Calculated properties

Formula  Case  Functional  Remark  Smallest principal static dielectric constant εs,min  Second-largest principal static dielectric constant  Maximum principal static relative permittivity
rutile TiO2 with 2 Al for Ti and 1 O vacancy in 8 formula units  lowest arrangement found, (110) film clamped to the lattice of IrO2, space group Cm, the ideal rutile cell's axes a ≤ b, single domain at 0 K and fixed strain  DFT-LDA  the same calculation in r2SCAN+rVV10 missed its lab check; the cell is polar, so this may be a frozen ferroelectric's response; undoped rutile TiO2 comes out much too soft  29.3  42.0  43.2
rutile TiO2 with 1 B_Ti and 1 H_i per 8-f.u. cell  lowest-energy configuration found, relaxed to zero stress, space group P1, ideal rutile axes with a ≤ b, single domain at 0 K and constant strain  r2SCAN+rVV10 with PBEsol's Born charges and ε∞  this method missed its lab check; the cell is polar, so this may be a frozen ferroelectric's response; undoped rutile TiO2 comes out much too soft  60.6  66.0  106
anatase TiO2 with 2 La for Ti and 2 Cl for O in 8 formula units  lowest arrangement found, stress-free, space group P-1, the ideal anatase cell's axes a ≤ b, single domain at 0 K and fixed strain  DFT-LDA  the same calculation in r2SCAN+rVV10 missed its lab check; the anatase cell is probably only metastable; the anatase cell is partly reconstructed  12.4  15.9  23.7
rutile TiO2  (111) film clamped to the lattice of SnO2, space group Cc, the ideal rutile cell's axes a ≤ b, single domain at 0 K and fixed strain  GGA-PBEsol  the same calculation in r2SCAN+rVV10 missed its lab check; the cell is polar, so this may be a frozen ferroelectric's response; undoped rutile TiO2 comes out much too soft  32.5  84.3  151
rutile-structured TiO2 with 4 fluorine substituted for oxygen and 1 missing titanium atom per 16 formula units  lowest-energy configuration found, relaxed to zero stress, space group P1, ideal rutile axes with a ≤ b, single domain at 0 K and constant strain  r2SCAN+rVV10 with PBEsol's Born charges and ε∞  this method missed its lab check; the cell is polar, so this may be a frozen ferroelectric's response; undoped rutile TiO2 comes out much too soft  146  162  239
(110)-oriented TiO2/SiO2 superlattice in the rutile structure  2 and 1 cation planes in turn, stress-free, space group Cmmm, the ideal rutile cell's axes a ≤ b, single domain at 0 K and fixed strain  DFT-LDA  the same calculation in r2SCAN+rVV10 missed its lab check; functionals give different space groups; undoped rutile TiO2 comes out much too soft  33.2  59.8  205
(Er, Ta) co-doped rutile TiO2 with 1 Er and 1 Ta on Ti sites in 8 formula units  single-domain Cm phase, lowest-energy configuration sampled, clamped at its stress-free lattice, 0 K, parent rutile axes ordered a ≤ b  DFT-LDA  the same calculation in r2SCAN+rVV10 missed its lab check; the cell is polar, so this may be a frozen ferroelectric's response; undoped rutile TiO2 comes out much too soft  90.2  107  157
rutile-structured TiO2 with 2 aluminum substituted for titanium and 1 missing oxygen atom per 16 formula units  (110) film with in-plane lattice fixed to SnO2, most favorable arrangement found, P1 symmetry, a ≤ b in the ideal rutile frame, one domain, fixed-cell response at 0 K  DFT-LDA  the same calculation in r2SCAN+rVV10 missed its lab check; the rutile cell can't hold a distortion that may lower it; for one orientation of the dopants; the cell is polar, so this may be a frozen ferroelectric's response; undoped rutile TiO2 comes out much too soft  33.9  63.9  280
rutile phase of TiO2  (101) film at +1% biaxial strain, space group P21/c, the ideal rutile cell's axes, single domain at 0 K and fixed strain  DFT-LDA  the same calculation in r2SCAN+rVV10 missed its lab check; undoped rutile TiO2 comes out much too soft  251  319  710
rutile TiO2 with 1 Sr for Ti and 2 interstitial H in 8 formula units  lowest arrangement found, stress-free, space group Cm, the ideal rutile cell's axes a ≤ b, single domain at 0 K and fixed strain  GGA-PBEsol  the same calculation in r2SCAN+rVV10 missed its lab check; the rutile cell is partly reconstructed; functionals disagree on how polar it is; undoped rutile TiO2 comes out much too soft  15.4  36.3  66.8
SrTiO3–BaTiO3 perovskite superlattice with (110) orientation  3 and 1 cation planes in turn, stress-free, space group Pm, pseudocubic axes a ≤ b, single domain at 0 K and fixed strain  GGA-PBEsol  the same calculation in r2SCAN+rVV10 missed its lab check; functionals disagree over twofold along one direction; functionals disagree on how polar it is; the cell is polar, so this may be a frozen ferroelectric's response; its symmetry isn't settled; omits the quantum motion that keeps real SrTiO3 non-polar  92.5  174  308
perovskite SrHfO3 with 1 Mg_Hf and 2 Ta_Hf substitutions in 8 formula units  lowest arrangement found, stress-free, space group P-1, pseudocubic axes a ≤ b ≤ c, single domain at 0 K and fixed strain  r2SCAN+rVV10 with PBEsol's Born charges and ε∞  this method missed its lab check  27.2  28.9  37.3
rutile TiO2  (110) film strained 25% of the way to the lattice of RuO2, space group Cmmm, the ideal rutile cell's axes a ≤ b, single domain at 0 K and fixed strain  DFT-LDA  the same calculation in r2SCAN+rVV10 missed its lab check; functionals disagree on whether it's polar; undoped rutile TiO2 comes out much too soft  211  275  630
Ruddlesden-Popper Sr4Ti3O10  (001) film at 0% biaxial strain, space group Cmce, the ideal Ruddlesden-Popper cell's axes a ≤ b, single domain at 0 K and fixed strain  GGA-PBEsol  the same calculation in r2SCAN+rVV10 missed its lab check  39.9  650  810
rutile TiO2 with 2 Sc for Ti and 1 O vacancy in 8 formula units  lowest arrangement found, (101) film clamped to the lattice of SnO2, space group P1, the ideal rutile cell's axes, single domain at 0 K and fixed strain  GGA-PBEsol  the same calculation in r2SCAN+rVV10 missed its lab check; undoped rutile TiO2 comes out much too soft  18.1  42.3  135
Zr-substituted perovskite BaTiO3 (7 Zr on Ti sites per 8 formula units)  single quasirandom supercell, lattice fixed at its zero-stress parameters, P1 symmetry, a ≤ b ≤ c in pseudocubic notation, single-domain state at 0 K  r2SCAN+rVV10 with PBEsol's Born charges and ε∞  this method missed its lab check; functionals disagree on whether it's polar; the cell is polar, so this may be a frozen ferroelectric's response; its symmetry isn't settled  107  144  151